compound & space group & case & method & remark & ²⁷Al isotropic hyperfine coupling constant [MHz] & ²⁷Al anisotropic hyperfine constant b (A∥ = a + 2b) [MHz] \\
\hline
2H-aluminum nitride & - & (S$_{N}$ + Mg$_{Al}$) complex, charge +1, spin 1/2, about Cs symmetry, nucleus: Al with 4 N at 1.86 to 1.96 Å, 1.96 Å from the atom with the most spin & DD-PBE0 on HSE06 geometries & the isotropic part lacks core polarization & -25.8 & 2.59 \\
α-Al2O3 & R-3c & Bi on Al's site, charge +1, spin 1/2, about C3 symmetry, nucleus: Al with 6 O at 1.84 to 2.01 Å, 2.93 Å from the atom with the most spin & DD-PBE0 on HSE06 geometries & the isotropic part lacks core polarization & -3.27 & 0.32 \\